First-principles data

TiSi2 (001) (Fddd)/Sr2PdO3 (001) was studied in r2SCAN+rVV10 with HSE06 band edges (remark: this method failed a lab check: a barrier's change between two metals on one substrate), where its φBn equals 0.581 eV and its φBp equals 1.45 eV.
Rh (110)/Bi4Ge3O12 (110) was studied in r2SCAN+rVV10 with HSE06 band edges (remark: this method failed a lab check: a barrier's change between two metals on one substrate), where its φBn equals 2.22 eV and its φBp equals 2.36 eV.
Within r2SCAN+rVV10 with HSE06 band edges, WSi2 (001)/Ca3AsN (001), fit 2 (remark: this method failed a lab check: a barrier's change between two metals on one substrate) is found to have a φBn of 1.52 eV and a φBp of 0.115 eV.
monolayer WSSe (S side down) on a Ti (10-10) electrode was studied in r2SCAN+rVV10 with HSE06 band edges (remark: the sheet didn't stay whole; this method failed a lab check: a barrier's change between two contacts, against spectra), where its φBn equals 1.06 eV and its φBp equals 0.873 eV.
Within r2SCAN+rVV10 with HSE06 band edges, the Nb2O5 (110)/CuPd (110) interface is found to have a φBn of 1.45 eV.
Na (110)/Dy2O3 (110) was studied in r2SCAN+rVV10 with HSE06 band edges (remark: this method failed a lab check: a barrier's change between two metals on one substrate; 4f levels left out), where its φBn equals 1.16 eV and its φBp equals 4.33 eV.
Ta (110)/SrTiO3 (100) was studied in r2SCAN+rVV10 with HSE06 band edges (remark: this method failed a lab check: a barrier's change between two metals on one substrate), where its φBn equals 0.175 eV and its φBp equals 3.16 eV.
P21/m TaSe3(001) on P63/mmc MoS2(0001) was studied in r2SCAN+rVV10 with HSE06 band edges (remark: this method failed a lab check: a barrier's change between two metals on one substrate), where its φBn equals 1.21 eV and its φBp equals 0.239 eV.
Within r2SCAN+rVV10 with HSE06 band edges, YGe (001)/Cu3TaSe4 (110) (remark: this method failed a lab check: a barrier's change between two metals on one substrate) is found to have a φBn of 0.964 eV and a φBp of 1.43 eV.
Ru2B3 (10-12)/ScAlN2 (010) [wurtzite (10-10)] was studied in r2SCAN+rVV10 with HSE06 band edges (remark: this method failed a lab check: a barrier's change between two metals on one substrate), where its φBn equals 2.01 eV and its φBp equals 2.20 eV.
Within r2SCAN+rVV10 with HSE06 band edges, monolayer arsenene on a NiSi2 (110) electrode (remark: this method failed a lab check: a barrier's change between two contacts, against spectra) is found to have a φBn of 0.675 eV and a φBp of 1.43 eV.
Within r2SCAN+rVV10 with HSE06 band edges, CoSn (10-10)/CaZn2P2 (10-11) (remark: this method failed a lab check: a barrier's change between two metals on one substrate) is found to have a φBn of 0.749 eV and a φBp of 0.748 eV.